First-principles data

Nb5CoRu5Pt (Imm2) by DFT (PBEsol) (remark: doubtful: the cell and its end members may not have kept one structure) -> energy of mixing from Nb5Ru6Pt and Nb5Co6Pt in the Immm structure -6.510 meV/atom